Si_2O≡Si• dangling bond with added CH3, near the HfO2/Si(001) interface, 0.5 Å deep in Si, interface 1, top HfO2/Si(001) interface / r2SCAN (remark: one site in one model; this method missed its lab check) / equilibrium C-H bond length, charge state 0: 1.090 Å / harmonic C-H stretch frequency at charge 0: 3089 cm-1 / anharmonic C-H stretch vibration wavenumber, q = 0: 2971 cm-1 / harmonic C-D stretch wavenumber at charge state 0: 2268 cm-1 / anharmonic C-D stretching frequency, charge state 0: 2204 cm-1